compound; space group; theory; remark; result
TcPtO4; I4_1md; DFT (r2SCAN); -; "largest atomic moment 1.54 μB; magnetisation 0.00 T; lead of parallel spins over the best other order -130 meV per magnetic atom"
RuBaI6; P-31m; DFT (r2SCAN); the magnetic order is undecided; "largest atomic moment 1.47 μB; magnetisation 0.06 T; lead of parallel spins over the best other order 0.0 meV per magnetic atom"
MoNi2O5; Ama2; r2SCAN+U; -; "largest atomic moment 1.67 μB; magnetisation 0.00 T; lead of parallel spins over the best other order -5 meV per magnetic atom"
NiB8; Pm; DFT (r2SCAN); -; "largest atomic moment 0.53 μB; magnetisation 0.00 T; size of the spin polarisation at Fermi level 0.00 %; lead of parallel spins over the best other order -8 meV per magnetic atom"